{"compound": "Pt5ZnBi", "space_group": "P4/mmm", "method": "DFT (r2SCAN)", "mean atomic volume [Å^3/atom]": 17.4}
{"compound": "IrMgP", "space_group": "P2_1/c", "system": "193Ir Mössbauer parameters", "method": "DFT (r2SCAN)", "Ir isomer shift δ (vs. Ir metal) [mm/s]": -0.19}
{"compound": "In2Au8Cu", "space_group": "C2/m", "method": "DFT (r2SCAN)", "Cu-3d N(EF) per eV per Cu atom": 0.098, "Au-5d N(EF) per eV per Au atom": 0.080, "In-5s N(EF) per eV per In atom": 0.12, "In-5p N(EF) per eV per In atom": 0.41}
{"compound": "SnPdMg2", "space_group": "P6_3/mmc", "method": "DFT (r2SCAN)", "E_f [eV/atom]": -0.45}
{"compound": "La3NiPt2", "space_group": "Pnma", "method": "DFT (r2SCAN)", "Pt 5d orbital occupancy per atom": 8.9, "normalized first moment of the occupied Pt 5d projected density of states about EF [eV]": -3.62}
{"compound": "Cr2MnTl2Se6", "space_group": "C2/m", "method": "DFT (r2SCAN)", "density of states at the Fermi level with spin-orbit coupling [per eV per atom]": 0.17}
{"compound": "Mg5SrSi3", "space_group": "Cmcm", "method": "DFT (r2SCAN)", "mean Bader effective charge QB of Sr [e]": 1.43, "mean Bader effective charge QB of Mg [e]": 1.52, "mean Bader effective charge QB of Si [e]": -3.02}
{"compound": "NiHf4As", "space_group": "I422", "method": "DFT (r2SCAN)", "mean Bader effective charge QB of Hf [e]": 0.79, "mean Bader effective charge QB of Ni [e]": -1.42, "mean Bader effective charge QB of As [e]": -1.73}
{"compound": "TcSeS", "space_group": "F-43m", "method": "hybrid DFT (HSE06)", "calculated electronic band gap [eV]": 0.62}
{"compound": "GaMnSc", "space_group": "Imma", "method": "DFT (r2SCAN)", "L* value": 75, "CIELAB a* (+ red, − green)": 4, "color parameter b*": 4, "CIE 1976 a,b chroma": 5}
{"compound": "Al4Au4Sr", "space_group": "I4/m", "method": "DFT (r2SCAN)", "elastic stiffness constant C11 [GPa]": 129, "elastic stiffness constant C12 [GPa]": 96.8, "elastic stiffness constant C13 [GPa]": 43.1, "elastic stiffness constant C33 [GPa]": 206, "elastic stiffness constant C44 [GPa]": 32.9, "elastic stiffness constant C66 [GPa]": 62.2}
{"compound": "Np3TlRb3S8", "space_group": "R-3m", "method": "r²SCAN+rVV10 shifted to the HSE06 gap", "no(589 nm)": 2.65, "real part of the refractive index for E ∥ c at 589 nm": 2.42}
{"compound": "AgMn2Zr3", "space_group": "P4/mmm", "method": "DFT (r2SCAN)", "mean atomic volume [Å^3/atom]": 19.3}
{"compound": "Pu2Ir3Al", "space_group": "R-3m", "method": "DFT (r2SCAN)", "net spin moment [μB per atom]": 0.00}
{"compound": "AlZrMg14", "space_group": "Amm2", "method": "DFT (r2SCAN)", "remark": "metallic, and in good metals electrons carry most of the heat", "B/G": 2.28, "longitudinal acoustic velocity [km/s]": 5.78, "shear-wave speed cs [km/s]": 3.04, "mean acoustic wave velocity [km/s]": 3.40, "characteristic Debye temperature Θ [K]": 362, "κph,min [W/m·K]": 0.84}
{"compound": "InY7", "space_group": "Fm-3m", "method": "DFT (r2SCAN)", "C_abs/V of a small sphere in water (400–700 nm) [μm²/μm³]": 26, "C_abs/V of a small sphere in water (700–1350 nm) [μm²/μm³]": 5.1}